Computed values

- α-cristobalite SiO2(101) at a hydroxyl coverage of 4.9 nm⁻² (one OH per silanol Si), reaction O-Ti(C5Me5)(OMe)2* + H2O → O-Ti(C5Me5)(OH)(OMe)* + MeOH (co-reactant's ligand exchange; following O-H* + Ti(C5Me5)(OMe)3 → O-Ti(C5Me5)(OMe)2* + MeOH; the grafted Ti is bonded to one O of the surface), calculated in a cell of 1.63 square nanometers: HSE06-D3(BJ)//r2SCAN+rVV10 calculated thin-slab E_g including surface states prior to reaction 4.41 eV, vacuum-aligned highest occupied eigenvalue of the initial slab -5.93 eV, vacuum-referenced LUMO level of the slab prior to the reaction -1.52 eV, calculated E_LUMO − E_HOMO of the thin slab in the TS configuration (surface states counted) 4.02 eV, calculated post-reaction bandgap of the thin slab with surface states included and any volatile product desorbed 4.16 eV, post-reaction HOMO level of the slab relative to E_vac (any gaseous by-product removed) -6.09 eV
- amorphous Si3N4 surface with 4.3 F/nm² and 4.3 NH/nm², etch step F2(g) → F (on a further H) + F (on a further N), with the surface's N-H parted, which frees HF (the first reaction of F2 near the Si-N back bond of (*N)3SiF), near the site: one N that starts bonded to Si at 1.74, Si at 1.77 and Si at 1.79 Å, 1.16 nm² cell: HSE06-D3(BJ)//r2SCAN+rVV10 (remark: one patch of a glass that a learned potential made; one site of one small amorphous model; the surface is metastable, as it has a lower form) calculated E_g of the thin slab before reaction, surface states included 4.97 eV, pre-reaction highest occupied energy level of the slab with respect to vacuum -6.93 eV, E_LUMO − E_vac of the slab before reaction -1.96 eV
- Ge(100)-(2×1), with one H on each dimer atom, etch step (*Ge)2(*GeH)GeCl + HCl(g) → (*Ge)2GeCl2 + *GeH2 (HCl breaking the Ge-Ge dimer bond), 1.28 nm² cell: HSE06-D3(BJ)//r2SCAN+rVV10 (remark: its k-points omit Γ, so the gap may be too wide) calculated E_g of the thin slab before reaction, surface states included 1.75 eV, pre-reaction highest occupied energy level of the slab with respect to vacuum -5.42 eV, E_LUMO − E_vac of the slab before reaction -3.67 eV, calculated thin-slab energy gap at the reaction saddle point, taking surface states into account 1.52 eV, calculated E_g of the thin slab with adsorbed products, surface states included 1.81 eV